1. amorphous indium gallium zinc oxide with an atomic ratio of In:Ga:Zn = 5:1:6, Zn atom (with a share of the trapped electrons; neighbours O at 1.97, 2.01 and 2.16 Å; nearest metal In at 2.71 Å; 1.57 Å from the defect) at an O vacancy (charge 0; the missing O was bonded to 3 In and 1 Zn; nearest metals Zn at 1.6 Å, In at 2.1 Å, In at 2.3 Å, In at 2.8 Å and In at 2.9 Å): r2SCAN meta-GGA (remark: a learned potential made the glass) defect-induced increase in the s-electron population of the atom's sphere 0.07
2. amorphous In-Ga-Zn oxide (In:Ga:Zn = 1:2:1), Ga atom (with a share of the trapped electrons; neighbours O at 1.86, 1.87 and 1.89 Å; nearest metal Ga at 2.49 Å; 5.09 Å from the defect) at interstitial H (charge -1; as a hydroxyl; nearest metals Zn at 2.3 Å, Ga at 2.6 Å, In at 2.7 Å, In at 2.7 Å and In at 2.8 Å): r2SCAN meta-GGA (remark: a learned potential made the glass; metals trap two of the electrons, and in HSE06 such forms are almost never as stable as charge +1; includes a lasting rearrangement of the glass) defect-induced increase in the s-electron population of the atom's sphere 0.08